Calculated properties

r²SCAN predicts that Sn2Pt2Ba (#12) has a Fermi-level density of states g(EF) in the presence of SOC of 0.35 per eV per atom.
r2SCAN+rVV10 predicts that ordered Y3PtTe1.5Se0.5 (#12) has a Fermi-level density of states g(EF) in the presence of SOC of 0.40 per eV per atom.